formula & space group & functional & remark & elastic constant C11 [GPa] & elastic constant C12 [GPa] & elastic constant C13 [GPa] & elastic constant C33 [GPa] & elastic constant C44 [GPa] \\
\hline
AuCuCl$_2$ & P4/mmm, no. 123 & SevenNet-l3i5 (machine-learned potential) & doubtful: it relaxed to a cell whose proportions differ from the given one's by over 8% & 4.34 & 4.04 & 10.00 & 276.6 & 0.07 \\